Computed values

PBEsol predicts that the (110) surface of IrNiCu2 (P4mm) (3.7 Å film) has a DOS within ~0.2 eV of EF of 1.162 states/eV per atom, a DOS spin polarization near EF of -17.76 % and a maximum spin magnetic moment on a single atom of 0.758 μB.

PBEsol gives RhYSb (F-43m, no. 216) a DOS within ~0.2 eV of EF of 1.034 states/eV per atom, a ⟨vF⟩ of 3.295 10⁵ m/s, a Voigt–Reuss–Hill shear modulus of 44.16 GPa, an isotropic Young's modulus in the Voigt–Reuss–Hill (VRH) scheme of 116.8 GPa, an elastic modulus C11 of 188.1 GPa and an elastic modulus C12 of 70.98 GPa.